Computed values

- intermetallic LiSrBi in P63/mmc: HSE06 atomic volume 29.4 A^3/atom